Computed values

PBEsol predicts that W$_{Ni}$ in Ni$_2$Al$_3$ (space group P$\bar{3}$m1, no. 164) (remark: not checked against measurements) has a formation energy relative to the most stable W site in the extreme Ni-rich limit, where a native defect has zero formation energy of 1.82 eV, a formation energy relative to the most stable W site in the extreme Al-rich limit, where a native defect has zero formation energy of 0.90 eV and a formation energy relative to the most stable W site, at the midpoint of the chemical potential range of 1.36 eV.